Computed values

With r2SCAN, we obtain for SnCuNi (space group No. 156) a formation enthalpy of 0.3 eV per atom.

With PET-MAD-S 1.6 (machine-learned potential), we obtain for ZnBeS2 (space group No. 156) (-1.5% (0001) biaxial strain) an atomic volume of 17 A^3/atom.